Simulation summary

Q: What does r2SCAN give for In5 Rh1 Y1 in P4/mmm?
A: The E_f is -0.54 eV per atom.

Q: What does the study of a defect in HSE06 (with r2SCAN+rVV10's lattice and size correction) give for interstitial H in B2C18O4F12 in P21/c?
A: The HSE06 donor ionization energy is 1.02 eV, the deepest defect level from the nearest band edge (HSE06) is 0.87 eV and the formation energy of interstitial H⁺ at the valence band maximum (HSE06, relative to H2 gas) is 0.62 eV.

Q: What does r2SCAN give for Cd3TeSe2 in Fdd2?
A: The ion-clamped dielectric constant (r²SCAN) is 6.93.

Q: What does r2SCAN give for the (1 0 7) face of Ta4 W3 in I4/mmm?
A: The surface energy σ is 2.97 J/m².

Q: What does r2SCAN give for InAlO2 in R-3m?
A: The modulus of elasticity in shear is 101 GPa and the Young modulus is 253 GPa.

Q: What does r2SCAN give for Bi7 In1 O72 V24 in C2?
A: The mass density is 4.16 g/cm³, the energy above the convex hull of competing phases is 53 meV/atom and the E_coh per atom is 5.49 eV per atom.

Task: estimate the r2SCAN+U result for CsK2CrO4 in I-42m.
Answer: modulus of elasticity in shear 10 GPa and Young modulus 28 GPa

Task: estimate the r2SCAN result for Al1 B2 Ti2 in P-6m2.
Answer: calculated VBM–CBM gap 0.00 eV

Task: estimate the r2SCAN+rVV10 result for Mo1 O33 Pb27 Ti2 in P1 (remark: the magnetic order is undecided).
Answer: total magnetic moment per atom 0.02 μB/atom

Q: What does r2SCAN+rVV10 give for Br6 K1 U1 in R-3?
A: The total magnetic moment per atom is 0.00 μB/atom.

Task: estimate the PBEsol result for Nd2Ni12P7 in P-6.
Answer: E_f -0.83 eV per atom

Task: estimate the r2SCAN result for the (02-21) face of Ir1 Si64 in R-3m.
Answer: surface energy σ 1.32 J/m²